First-principles data

* SrNi4As2 (P42/mnm): r²SCAN volume per atom 14.7 A^3/atom